Crystal & Space group & Method & Magnetization M [Bohr magnetons per atom] \\
\hline
orthorhombic Ir4La3Si4 & Immm, orthorhombic & DFT-PBE & 0.00 \\
tetragonal Nb5Ba2O8 & P4/mmm, tetragonal & DFT-r2SCAN & 0.00 \\